First-principles data

When Li2TiBO5 [P4/nmm] is calculated with r2SCAN, the max. atomic moment is 0.19 Bohr magnetons, the saturation magnetic polarisation J_s is 0.14 T, the spin polarization ratio at the Fermi energy (absolute value) is 99 % and the energy of the lowest non-ferromagnetic order relative to the ferromagnetic state is 11 meV per magnetic atom.
When monoclinic MnCa2O3 [C2/c, #15] is calculated with r2SCAN+U, the max. atomic moment is 4.29 Bohr magnetons, the saturation magnetic polarisation J_s is 0.00 T and the energy of the lowest non-ferromagnetic order relative to the ferromagnetic state is -13 meV per magnetic atom.
When rhombohedral EuSiF6 [R-3, #148] is calculated with r2SCAN+rVV10 (remark: the magnetic order is undecided), the max. atomic moment is 6.80 Bohr magnetons, the saturation magnetic polarisation J_s is 0.79 T and the energy of the lowest non-ferromagnetic order relative to the ferromagnetic state is 0.0 meV per magnetic atom.
When KFeTi2O6 [Imm2] is calculated with r2SCAN, the max. atomic moment is 3.64 Bohr magnetons, the saturation magnetic polarisation J_s is 0.00 T and the energy of the lowest non-ferromagnetic order relative to the ferromagnetic state is -199.9 meV per magnetic atom.